adsorbate-free Si(001)-(2×1) strained biaxially by +1.5% in the surface plane, reaction SiHCl3(g) → SiHCl2* + Cl* (dissociative adsorption; the two halves go to the two atoms of one dimer) at whichever two nearby dimer atoms give the lowest path (bare Si and bare Si), 2.44 nm² cell; transition-state theory on rev-vdW-DF2//r2SCAN+rVV10 (remark: r2SCAN+rVV10 missed its lab check on barriers; a barrierless path may exist); log10 k_ads→TS (k in s⁻¹) at 800 °C: 11.2; log10 k_ads→TS (k in s⁻¹) at 1000 °C: 11.3
4H-SiC (P63mc), interstitial F next to interstitial O, 4H polytype, charge 0, spin 1/2, about Cs symmetry, nucleus: Si with 4 C at 1.85 to 1.89 Å, 1.85 Å from the atom with the most spin, mean of 2 alike; r2SCAN on HSE06 geometries (remark: this charge is never the stable one; the isotropic part lacks core polarization); A_iso(²⁹Si): 11.7 MHz; anisotropic ²⁹Si hyperfine constant b (A∥ = a + 2b): -1.00 MHz
perovskite BaSnO3, (111) film at 0% biaxial strain, space group R-3c, pseudocubic axes a ≤ b ≤ c, single domain at 0 K and fixed strain; DFT (PBEsol) (remark: not checked against measurements; its symmetry isn't settled; the gap is narrow, which makes responses unsure); lowest eigenvalue of ε(0): 21.0; intermediate principal component of the diagonalized static dielectric tensor: 21.0; highest principal value of the static permittivity tensor: 22.2
initially bare Si0.5Ge0.5(100), with buckled dimers (p(2×2)), after adsorbing 1.6 HF per nm², 1.23 nm² cell; r2SCAN+rVV10 (remark: from a provisional projection; one random arrangement of the alloy); mean ICOHP per H–Si bond, added H with 1 Si neighbours: -6.04 eV; ICOBI bond index of the H–Si bonds, averaged over added H with Si coordination number 1: 0.93
N2 O1 Si2 (Cmc2₁, no. 36), fluorine-fluorine pair (F(O)–F(O)), charge 0, atom: F with 1 Si at 1.75 Å, part of the defect; HSE06 ΔSCF on r2SCAN geometries (remark: such values missed their lab check, which had only other elements); F 1s core-level binding energy shift relative to substitutional F on the O site in charge state +1: -5.14 eV
gas-phase electron-impact dissociative ionization Rh(SiH₃)(CO) + e⁻ → SiH₃⁺ + Rh(CO) + 2e⁻; B2GP-PLYP-D3(BJ)//ωB97X-D3(BJ) (remark: not checked against measurements); reaction threshold energy from thermochemistry at 0 K: 11.08 eV
alpha-cristobalite SiO₂ (101) surface, single silanol coverage 4.9 /nm², reaction O-Hf(NEtMe)3* + H2Se → O-Hf(NEtMe)2(SeH)* + HNEtMe (co-reactant's ligand exchange; following O-H* + Hf(NEtMe)4 → O-Hf(NEtMe)3* + HNEtMe; the grafted Hf is bonded to one O and one OH of the surface), 1.63 nm² cell; transition-state theory on ωB97M-V//r2SCAN+rVV10 (remark: r2SCAN+rVV10 missed its lab check on barriers; a lower path may exist); common logarithm of the barrier-crossing frequency per free site, in s⁻¹, from the gas at 1 Torr and 100 °C: -2.7; common logarithm of the barrier-crossing frequency per free site, in s⁻¹, from the gas at 1 Torr and 200 °C: -1.8; common logarithm of the barrier-crossing frequency per free site, in s⁻¹, from the gas at 1 Torr and 300 °C: -1.1; common logarithm of the barrier-crossing frequency per free site, in s⁻¹, from the gas at 1 Torr and 400 °C: -0.6; log10 k_ads→TS (k in s⁻¹) at 100 °C: 2.4; log10 k_ads→TS (k in s⁻¹) at 200 °C: 4.4
elementary step SiICH₃* + * → SiCH₃* + I* on NbSi₂(10-12) with Si termination; rev-vdW-DF2 (remark: not checked against measurements); reaction energy relative to isolated adsorbed species, without coadsorbate interactions: -0.98 eV
bare C54-phase TiSi₂(001), intact adsorbed HCOOH, coverage 0.64 per nm²; r2SCAN on r2SCAN+rVV10 geometries (remark: the thin slab distorts; the surface is metastable, as it has a lower form); work function with the adsorbate present: 3.52 eV
bare Mo(110), reaction Ru(tmm)(CO)3 → Ru(tmm)(CO)2* + CO* (Ru(tmm)(CO)3 = tricarbonyl(trimethylenemethane)ruthenium) at a full inhibitor layer of butanal (bound by butanal → C4H7O* + ½ H2; 5.9 per nm²), less one molecule per cell,, 1.54 nm² cell, gas at 10 Pa; transition-state theory on r2SCAN+rVV10 (remark: not checked against measurements; a spectator ligand has slipped on or left its metal; from a constrained structure, not a true saddle; the inhibitors move aside, over an unknown barrier; the top may be a constrained point on the way into the layer; with estimated vibrations); log10 of the backward rate constant (s⁻¹) at 250 °C: -2.5
bare TiN(100) versus amorphous SiO₂ with 4.1 OH per nm², initial uptake of RuO4 after the inhibitor ethanethiol (100 Pa; a layer with a one-molecule gap in each cell wherever it stays), precursor at 10 Pa; transition-state theory on optB88-vdW//r2SCAN+rVV10 (no better than guessing on published processes) (remark: r2SCAN+rVV10 missed its lab check on sticking probabilities; first steps on ideal surfaces, not a film's selectivity; one patch of a glass that a learned potential made; the limits are for a further step that takes 1 s or no time; the slab has a lower form; this approach missed its lab check on selectivity; uptake on TiN(100) is rough); lower bound on log₁₀(r_TiN(100)/r_SiO₂) at 150 °C: 10.1; lower bound on log₁₀(r_TiN(100)/r_SiO₂) at 250 °C: 9.0; lower bound on log₁₀(r_TiN(100)/r_SiO₂) at 350 °C: 8.2; upper bound on log10(r_TiN(100)/r_SiO₂) at 150 °C: 22.2; upper bound on log10(r_TiN(100)/r_SiO₂) at 250 °C: 21.1; upper bound on log10(r_TiN(100)/r_SiO₂) at 350 °C: 20.3
SrRuO₃/t-BaTiO₃ (P4mm)/SrRuO₃ (001) junction with RuO₂-terminated electrodes at zero bias (short circuit), 17 cation planes thick, ending in BaO, at -1% biaxial strain, cubic perovskite SrRuO3 strained to fit the film, abrupt single-domain model, at the interface that the polarization points away from; r2SCAN+rVV10 (remark: not checked against measurements); interlayer spacing between the last cation layer of the film and the first electrode layer: 2.10 Å; out-of-plane buckling of the electrode's atomic layer adjacent to the film: 0.09 Å; net charge of the nearer electrode half by Bader partitioning, normalised to interface area: -1.00 e/nm²; mean Bader charge on the outermost oxygen atoms of the film: -1.18 e; furthest extent of the film's oxygen beyond its last cation layer towards the electrode: 0.06 Å
hydroxylated monoclinic HfO2(-111), with 2.3 terminal OH and 2.3 bridging OH per nm², O atom (in C9H24HfN3O3; bonded to H and O; donating an H bond to O) of the adsorbed product of the step O-Hf(NEtMe)3* + O3 → O-Hf(NEtMe)2(NMeCHMe-OOOH)* (earlier: Hf(NEtMe)4 binds at O-H and loses NEtMe as HNEtMe), coverage 0.76 per nm²; r2SCAN ΔSCF on r2SCAN+rVV10 geometries (remark: not checked against measurements; the product may have lower forms); initial-state contribution to the O 1s core-level shift relative to O bonded to O in gas-phase O₃: -0.53 eV
GaBr₃ adsorbate on a hydroxylated α-Al₂O₃(0001) surface with a bridging OH coverage of 15.3 per nm², coverage 0.73 per nm², intact; r2SCAN+rVV10; sum of the net atomic Bader charges over the adsorbate: -0.07 e; adsorbate-induced shift of the vacuum level: 1.13 eV
gas-phase electron-impact dissociative ionization e + AsOCl₂ → AsCl₂⁺ + O + 2e; ωB97M-V//ωB97X-D3(BJ) (remark: not checked against measurements); reaction threshold energy from thermochemistry at 0 K: 11.80 eV
yttrium aluminum nitride (YAl₃N₄) (Cm, no. 8), interstitial cobalt atom, an ordered alloy; DFT (r2SCAN); cobalt Bader net charge at a total defect charge of +3: 0.89 e; cobalt Bader net charge at a total defect charge of +2: 0.68 e; cobalt Bader net charge at a total defect charge of +1: 0.24 e; cobalt Bader net charge at a total defect charge of 0: -0.27 e; cobalt Bader net charge at a total defect charge of -1: -0.77 e
ordered Hf₀.₅Zr₀.₅O₂ (Pc, no. 7), interstitial nitrogen atom, polar orthorhombic phase, Hf and Zr in alternate (001) planes, charge -1, at a 3-fold site of O, C1 symmetry; DFT (r2SCAN); bond length r(N–O) in the defect centre: 1.471 Å; net spin magnetic moment: 0 μ_B
Pbcn-phase HfO₂ with Al substituting 6.25% of the cations, compensated by O vacancies at 1.56% of O sites, clamped to the polar phase's (001) plane at -2% biaxial strain, in its own lowest orientation, one quasi-random Hf30Al2O63 cell; HSE06 on r2SCAN+rVV10 geometries (remark: not checked against measurements); energy of the highest filled state with respect to the polar Pca2_1 film's, with the anions as the alignment reference: -0.38 eV; conduction band minimum relative to that of the polar Pca21 film (aligned at the anions): -0.30 eV
amorphous In-Zn-O with In:Zn = 1:3, O vacancy holding two H (charge +1; as two H on metals; the missing O was bonded to 4 Zn; nearest metals Zn at 1.7 Å, Zn at 2.0 Å, Zn at 2.5 Å, Zn at 3.2 Å and Zn at 3.5 Å); HSE06 on r2SCAN geometries (remark: not checked against measurements; a learned potential made the glass; the structure isn't a minimum in HSE06; this form is never the stable one in HSE06); rms width of the whole ESR spectrum from In, Ga and H hyperfine coupling: 9.9 mT; second-moment width √M_2 of the full In, Ga and H ESR hyperfine envelope omitting the nucleus with the largest share of M_2: 3.5 mT; participation ratio P of the spin distribution (~150-atom cell, whole cell = 1): 0.045
AlH₂F adsorbate on RuAl(100), Al-terminated; rev-vdW-DF2; shortest adsorbate-surface Al-Al bond length: 2.58 Å; nearest-neighbour Al_ads–Ru_surf distance: 2.60 Å; nearest-neighbour F_ads–Al_surf distance: 1.88 Å; nearest-neighbour H_ads–Al_surf distance: 1.77 Å; Al–F bond length in the adsorbate: 1.84 Å; longest Al–H bond in the adsorbed species: 1.75 Å
the gas-phase reaction SrMe2 → SrMe + Me; ωB97M(2)//PBE0-D3(BJ) (remark: not checked against measurements); bond dissociation energy at 298 K (as an enthalpy): 185.9 kJ mol⁻¹
gas-phase reaction e + AlF(NH₂)₂ → Al(NH₂)₂ + F⁺ + 2e; CCSD(T)//ωB97X-D3(BJ) (remark: not checked against measurements); reaction threshold energy from thermochemistry at 0 K: 24.24 eV
LaMg₂Cu₉ intermetallic (P6₃/mmc, no. 194), r2SCAN structure; r2SCAN + SOC + Boltzmann transport with a constant mean free path (remark: not checked against measurements); three-axis average of the transverse orbital MR at a field-mean free path product of 100 T nm: 9.8 %; three-axis average of the transverse orbital MR at a field-mean free path product of 1000 T nm: 170 %; orbital Δρ_∥/ρ_0 averaged over three axes at Bℓ = 100 T·nm: 2.9 %; orbital Δρ_∥/ρ_0 averaged over three axes at Bℓ = 1000 T·nm: 32 %
amorphous InGaZnO_x (In/Ga/Zn molar ratio 2/3/1), In atom (bonded to 6 O at 2.07 to 2.29 Å), defect-free, quenched sample 1; LAK on r2SCAN geometries (remark: such values missed their lab check, which had only other elements; a learned potential made the glass); ¹¹⁵In NQCC (C_Q): 94 MHz